cubic KBi<sub>3</sub> (space group Pm-3m) / linear response in PBEsol, with spin-orbit coupling / electron-phonon coupling strength (SOC included) 2.30
tetragonal TaPdPt<sub>2</sub> (space group I4/mmm) / linear response in PBEsol, with spin-orbit coupling / electron-phonon coupling strength (SOC included) 0.18